First-principles data

With r²SCAN, we obtain for Al-substituting S at the [001] symmetric tilt Σ5 (310) grain boundary in CsCl-type NiAl (substituting for Al 0.2 Å from the boundary plane, one solute atom per 0.78 nm²) (remark: not checked against measurements; the solute relaxes over 1 Å off that site) a segregation energy relative to a substitutional site in bulk NiAl (negative = favorable segregation) of -1.19 eV.